{"formula": "Cs2KAu3Br6", "sg": "C2/m", "xc": "HSE06", "formation energy from the elements [eV per atom]": -1.13}
{"formula": "LuFCl2", "sg": "C2/c", "xc": "r2SCAN-L", "formation energy from the elements [eV per atom]": -3.02}
{"formula": "TaMoPtNi", "sg": "No. 47", "xc": "TM", "formation energy from the elements [eV per atom]": -0.31}
{"formula": "MgHfAu2", "sg": "No. 225", "xc": "r2SCAN", "formation energy from the elements [eV per atom]": -0.61}
{"formula": "rock-salt BAs", "xc": "PET-OMat-S (machine-learned potential)", "formation energy from the elements [eV per atom]": 0.90}
{"formula": "ordered Mg0.25Zn0.75O", "sg": "No. 38", "xc": "r2SCAN+D3(BJ)", "remark": "doubtful: it includes the strain energy of another functional's geometry", "formation energy from the elements [eV per atom]": -1.96}
{"formula": "Ca3NBi", "sg": "No. 194", "xc": "LDA", "formation energy from the elements [eV per atom]": -1.38}
{"formula": "D022 TaPt3", "sg": "I4/mmm", "xc": "SCAN+rVV10", "formation energy from the elements [eV per atom]": -0.84}